Computed values

| compound | system | theory | remark | adsorption energy before reaction, E(adsorbed) − E(separated) [eV] | reaction energy ΔE, separated reactants → product [eV] |
|---|---|---|---|---|---|
| hydrogen-terminated Si(110) surface | reaction GeH2(g) + H* → GeH3* (insertion in a surface bond) at a surface Si atom, 1.25 nm² surface cell | ωB97M-V//r²SCAN+rVV10 | not checked against measurements | -0.67 | -1.94 |